DFT results

ωB97M-V/SMD//B3LYP-D4 predicts that the intermediate in the aqueous cleavage of the Si-C bond of Si(OH)3-C2H5 (a cluster model of a low-k film, as made or after a plasma) by HF2⁻ (3 further explicit waters, etchant at 1 mol/L, associative path; at this point: adduct) has a Si-C Wiberg bond order (bond to the leaving group) of 0.75, an intrinsic atomic orbital charge on the central Si of 1.81 e, an intrinsic atomic orbital charge on the leaving C of -0.73 e and a Si-F Wiberg bond order (new bond) of 0.47.

ωB97M-V/SMD//B3LYP-D4 gives the first transition state in the aqueous cleavage of the Si-C bond of Si(OH)F2-CH2SiH3 (a cluster model of SiC or SiCO) by F⁻ with NH4⁺ (3 further explicit waters, etchant at 1 mol/L, its parts already together, associative path; at this point: Si-F forms) a Si-C Wiberg bond order (bond to the leaving group) of 0.79, an intrinsic atomic orbital charge on the central Si of 1.93 e, an intrinsic atomic orbital charge on the leaving C of -1.14 e and a Si-F Wiberg bond order (forming bond) of 0.15.